r2SCAN+rVV10 run on Pb3CdI8 (space group R-3m) finished: shear modulus = 7 GPa, Young's modulus = 19 GPa